DFT results

DFT (r2SCAN) gives the V_{Al}⁰ defect in orthorhombic Ca₅Zn₂Al in Fmmm, orthorhombic (32-atom cell) a mean outward shift of the defect site's first shell of neighbours of 0.029 Å and a largest shift of a host atom of 0.226 Å. DFT (r2SCAN) predicts that the V_{Al}⁰ defect in tetragonal Sc₂GaAlN₄ in I-4, tetragonal (32-atom cell) has a mean outward shift of the defect site's first shell of neighbours of 0.477 Å and a largest shift of a host atom of 0.484 Å. DFT (r2SCAN) gives the Ca_{Mg}⁰ defect in tetragonal Ca₂MgAu in P4/mmm, tetragonal (32-atom cell) a mean outward shift of the defect site's first shell of neighbours of 0.042 Å and a largest shift of a host atom of 0.086 Å. DFT (r2SCAN) gives the Zr_{Sc}⁰ defect in tetragonal ScZr₄Zn₅ in P4/mmm, tetragonal (40-atom cell) a mean outward shift of the defect site's first shell of neighbours of 0.019 Å and a largest shift of a host atom of 0.023 Å. DFT (r2SCAN) gives a neutral Ge vacancy in Sc3Ir3Ge2Si in P31m (27-atom cell) a mean outward shift of the defect site's first shell of neighbours of -0.105 Å and a largest shift of a host atom of 0.196 Å. DFT (r2SCAN) predicts that the As_{Ni}⁰ defect in tetragonal CaNi₂SiAs in I4mm, tetragonal (25-atom cell) has a mean outward shift of the defect site's first shell of neighbours of 0.215 Å and a largest shift of a host atom of 0.220 Å. DFT (r2SCAN) predicts that the Si_{W}⁰ defect in tetragonal ZrWCoSi₂ in I-4m2, tetragonal (25-atom cell) has a mean outward shift of the defect site's first shell of neighbours of -0.091 Å and a largest shift of a host atom of 0.188 Å. DFT (r2SCAN) predicts that a neutral In vacancy (next to 4 In and 8 Sc) in Sc2HfIn3 in P4/mmm (24-atom cell) has a mean outward shift of the defect site's first shell of neighbours of -0.034 Å and a largest shift of a host atom of 0.082 Å. DFT (r2SCAN) predicts that the Ta_{Mo}⁰ defect (next to 5 Ge and 4 Si) in monoclinic TaMo₃Si₂Ge₆ in Pm, monoclinic (24-atom cell) has a mean outward shift of the defect site's first shell of neighbours of 0.023 Å and a largest shift of a host atom of 0.037 Å. r2SCAN+D3(BJ) gives a neutral S vacancy (next to 1 Hf and 2 Nb) in SnHfNb2S8 in P2/m (24-atom cell) a mean outward shift of the defect site's first shell of neighbours of 0.317 Å and a largest shift of a host atom of 0.418 Å. hybrid DFT (HSE06) gives the V_{S}⁰ defect (site 3 of 4) in rhombohedral CdS in R3m, rhombohedral (32-atom cell) a mean outward shift of the defect site's first shell of neighbours of -0.218 Å and a largest shift of a host atom of 0.670 Å. DFT (r2SCAN) predicts that the V_{Bi}⁰ defect in tetragonal Ba₅BiAs₂ in I4/mcm, tetragonal (32-atom cell) has a mean outward shift of the defect site's first shell of neighbours of 0.084 Å and a largest shift of a host atom of 0.509 Å. DFT (r2SCAN) gives a neutral S vacancy in In2TeS4 in I4/m (28-atom cell) a mean outward shift of the defect site's first shell of neighbours of -0.315 Å and a largest shift of a host atom of 1.120 Å. DFT (r2SCAN) predicts that a neutral Hf-on-Pd antisite in Hf2ZrPd4Si4 in C2/m (33-atom cell) has a mean outward shift of the defect site's first shell of neighbours of 0.099 Å and a largest shift of a host atom of 0.177 Å. DFT (r2SCAN) predicts that the Ru_{Fe}⁰ defect in rhombohedral Mg₂RuFeO₆ in R3, rhombohedral (40-atom cell) (remark: doubtful) has a mean outward shift of the defect site's first shell of neighbours of -0.023 Å and a largest shift of a host atom of 0.092 Å. hybrid DFT (HSE06) predicts that the Lu_{La}⁰ defect (site 2 of 2) in rhombohedral La₂YLuO₆ in R3, rhombohedral (30-atom cell) has a mean outward shift of the defect site's first shell of neighbours of -0.141 Å and a largest shift of a host atom of 0.192 Å. hybrid DFT (HSE06) gives the W_{Zr}⁰ defect in orthorhombic ZrW₂O₈ in Pmn2₁, orthorhombic (44-atom cell) a mean outward shift of the defect site's first shell of neighbours of -0.079 Å and a largest shift of a host atom of 0.120 Å. r2SCAN+rVV10 gives the V_{S}⁰ defect (next to 3 Mo) in monoclinic WMo₃S₂Te₆ in Cm, monoclinic (24-atom cell) a mean outward shift of the defect site's first shell of neighbours of -0.022 Å and a largest shift of a host atom of 0.066 Å. DFT (r2SCAN) gives the Ag_{Sn}⁰ defect (5-fold site) in tetragonal Ba₂Ag₄Sn₃Bi in P-4m2, tetragonal (30-atom cell) a mean outward shift of the defect site's first shell of neighbours of 0.103 Å and a largest shift of a host atom of 0.228 Å. DFT (PBEsol) gives the In_{P}⁰ defect (4-fold site) in trigonal In₂BNP₂ in P3m1, trigonal (24-atom cell) a mean outward shift of the defect site's first shell of neighbours of 0.168 Å and a largest shift of a host atom of 1.300 Å. DFT (r2SCAN) gives the Mg_{Ir}⁰ defect (14-fold site) in tetragonal Mg₂Ir₅B₂As in P4/mbm, tetragonal (40-atom cell) (remark: doubtful: the result may have an error that comes from the set-up or the analysis) a mean outward shift of the defect site's first shell of neighbours of 0.100 Å. DFT (PBEsol) gives the La_{Sc}⁰ defect (site 1 of 2) in trigonal LaLuSc₂Se₆ in P3m1, trigonal (30-atom cell) a mean outward shift of the defect site's first shell of neighbours of 0.160 Å and a largest shift of a host atom of 0.234 Å. DFT (r2SCAN) predicts that the V_{Ge}⁰ defect in monoclinic Sc₄GeAsTe₂ in P2/m, monoclinic (32-atom cell) has a mean outward shift of the defect site's first shell of neighbours of 0.096 Å and a largest shift of a host atom of 0.111 Å. DFT (r2SCAN) gives a neutral Ru vacancy (site 1 of 3) in Ru5CoAl6 in P4/mmm (24-atom cell) a mean outward shift of the defect site's first shell of neighbours of -0.014 Å and a largest shift of a host atom of 0.027 Å. r2SCAN+D3(BJ) gives the Al_{Ti}⁰ defect in monoclinic TiAl₂Cl₈ in C2/c, monoclinic (44-atom cell) a mean outward shift of the defect site's first shell of neighbours of 0.034 Å and a largest shift of a host atom of 0.158 Å. DFT (r2SCAN) predicts that the V_{La}⁰ defect in tetragonal LaYGa₂ in P4/mmm, tetragonal (32-atom cell) has a mean outward shift of the defect site's first shell of neighbours of -0.091 Å and a largest shift of a host atom of 0.313 Å. DFT (PBEsol) gives the V_{Zn}⁰ defect in trigonal Y₃Zn₂Ga in P-3m1, trigonal (36-atom cell) a mean outward shift of the defect site's first shell of neighbours of -0.006 Å and a largest shift of a host atom of 0.066 Å. hybrid DFT (HSE06) gives the V_{Se}⁰ defect (site 5 of 8) in monoclinic Pb₄Cd₃SnSe₈ in Pm, monoclinic (32-atom cell) a mean outward shift of the defect site's first shell of neighbours of -0.191 Å and a largest shift of a host atom of 0.967 Å. DFT (r2SCAN) predicts that the Y_{Pd}⁰ defect (site 2 of 5) in tetragonal Y₃VPd₁₂ in P4/mmm, tetragonal (32-atom cell) has a mean outward shift of the defect site's first shell of neighbours of 0.069 Å and a largest shift of a host atom of 0.119 Å. DFT (r2SCAN) gives the V_{N}⁰ defect (next to 1 Nb and 5 Ti) in monoclinic HfTi₄NbN₆ in Pm, monoclinic (24-atom cell) a mean outward shift of the defect site's first shell of neighbours of 0.064 Å and a largest shift of a host atom of 0.093 Å. DFT (r2SCAN) gives the P_{Ge}⁰ defect in orthorhombic Ca₂GeP₂ in Cmc2₁, orthorhombic (30-atom cell) a mean outward shift of the defect site's first shell of neighbours of -0.114 Å and a largest shift of a host atom of 0.193 Å. DFT (r2SCAN) predicts that the V_{Rh}⁰ defect in hexagonal IrRh₃Cu₃ in P6₃/m, hexagonal (28-atom cell) has a mean outward shift of the defect site's first shell of neighbours of -0.040 Å and a largest shift of a host atom of 0.094 Å.